| Compound | Space group | Case | experiment | Method | Remark | Result |
|---|---|---|---|---|---|---|
| Ba2Ca2Zn2BiAs3 | Cm | - | - | HSE06 | doubtful: it includes the strain energy of another functional's geometry | mixing energy relative to BaCaZnBi$_2$ and BaCaZnAs$_2$ in the Cmc21 structure 25.27 meV per atom |
| CuAu-ordered CuAlSe$_2$ | - | - | CuAlSe2 (chalcopyrite, I-42d): density 4.7 g/cm³ | r²SCAN+D3(BJ) | - | crystallographic density D$_x$ 4.891 g/cc; ⟨d$_{NN}$⟩ 2.454 Å; unit-cell parameter a 3.862 Å; c-axis lattice parameter 5.656 Å; shortest Cu nearest-neighbor distance 2.454 Å |
| Pb$_6$CdSTe$_6$ | No. 160 | - | - | PBEsol | - | heat of formation -0.37 eV per atom |
| Hf2Cr3Mn | R-3m | +2.4% uniaxial strain along [11-20] | - | HSE06 | - | density of states within about 0.2 eV of the Fermi energy 0.417 states/eV per atom; E$_{strain}$ 3.247 meV per atom; tension-positive uniaxial stress 3.542 GPa |